Crystal & System & Theory & Remark & Conduction band minimum below the vacuum level [eV] \\
\hline
ordered In$_{0.5}$Ga$_{0.5}$Te & nanosheet & GGA-PBEsol & doubtful & 3.9 \\